First-principles data

Formula; Symmetry; Case; Functional; V/N [Å^3/atom]
MnReSbO7; P-3; -; r²SCAN+U+rVV10; 14.0
brownmillerite-type Sr₂MnAlO₅; -; -; SCAN; 12.9
TiRu₂OsAl₂; Pmma; -; DFT (r2SCAN); 13.7
Li2Ni2Ga3; Cmmm; -; DFT (r2SCAN); 12.9
InAl₂P₃; Cmc2₁; -; DFT (r2SCAN); 22.1
LiAl₂V₃O₈; R3̄m; -; DFT (r2SCAN); 9.7
ZnAl₂SnP₄; I4̄; -; r²SCAN+rVV10; 21.4
ScTa₂₈Sb₄Se₄; P4̄2m; -; DFT (r2SCAN); 19.8
Mg₁₂SbTe₁₀I; P4̄2m; -; r²SCAN+rVV10; 33.7
SrBeI4; P21/c; -; r²SCAN+rVV10; 36.6
HfNi₄Cd; F4̄3m; -; DFT (r2SCAN); 13.1
CaZn₂WN₄; Pbca; -; DFT (r2SCAN); 13.6
LiHgBO₃; P6̄; -; DFT (r2SCAN); 11.2
PrFeGe₂O₇; P2₁/c; -; r²SCAN+U; 12.8
TlBa₂ReO₆; C2/m; -; DFT (r2SCAN); 17.1
Cu3Au-type Ag₃Au; -; -; DFT (r2SCAN); 17.3
LaLuO₃ (lanthanum lutetium oxide); R3c; -; DFT (r2SCAN); 15.0
Ta₁₃S₂; I4/mmm; -; DFT (r2SCAN); 17.9
TlCu₁₂Al₁₁Te₁₂S₁₂; P1; -; B3LYP; 24.4
MgHf3C2; P63/mmc; -; DFT (r2SCAN); 16.4
ZrO(OH)₂; P2₁/c; -; DFT (r2SCAN); 8.9
half-Heusler HfIrAs; F4̄3m; -; DFT (r2SCAN); 18.9
CaSc₂HfTe₆; P3̄1m; -; r²SCAN+rVV10; 31.1
LaIr₂Ga₃; P6/mmm; -; DFT (r2SCAN); 18.1
MnTiV₄O₁₄; P1̄; -; r²SCAN+U; 15.9
HgTi₁₅O₃₂; C2/m; non-spin-polarized; r²SCANh; 10.5
La₂HfN₃; C2/m; -; DFT (r2SCAN); 15.6
Tl₂CdTe₄; I4̄; -; r²SCAN+rVV10; 35.9
Li₄Sn; C2/m; -; r²SCAN+rVV10; 17.8
Sr₂AlO₃F; P4/nmm; -; r²SCAN+rVV10; 12.9
Pt₃Ag₂Au₄; Cm; -; DFT (r2SCAN); 16.7
CsAlS₂; C2/c; -; DFT (r2SCAN); 31.3